First-principles data

Crystal	Symmetry	Theory	Result
BaMgCdAs2	No. 156	r2SCAN+rVV10	V_zz at the Ba nucleus -2.99 ×10²¹ V/m²; η of the EFG at Ba 0.00; Ba quadrupolar coupling magnitude 17.1 MHz; Ba NQR frequency ν_NQR (highest line) 8.53 MHz; V_zz at the Mg nucleus 0.053 ×10²¹ V/m²; η of the EFG at Mg 0.00
Sr2Au2Al	No. 12	r2SCAN	interband imaginary permittivity ε″ at 3 eV 5.8; interband imaginary permittivity ε″ at 5 eV 4.5
Y2ZnGa	P4/mmm	r2SCAN	nearest-neighbour bond length d(Y–Ga) 3.09 Å; nearest-neighbour bond length d(Y–Zn) 3.09 Å
Nb3Rh3Pd2	Immm	r2SCAN	mean imaginary part of the interband dielectric function from 800 to 2500 nm 49